RPBE at r2SCAN's lattice predicts that a vacancy of As next to interstitial H in cubic BAs in F-43m (charge +1, C3v symmetry, local vibrational mode: the highest of 3 found about its light atoms, mainly a stretch of B-H) has a vibrational wavenumber in the harmonic approximation using a cell with 64 sites and a single k point of 2424 cm-1.
HSE predicts that an O vacancy with added N near the interface of amorphous HfO2 on amorphous SiO2 (2.0 Å into the amorphous HfO2 from interface 1) (remark: one site in one model; this method missed its lab check) has an isotropic 14N hyperfine splitting constant of the atom bearing the most spin density, in the +2 charge state of 32.6 MHz.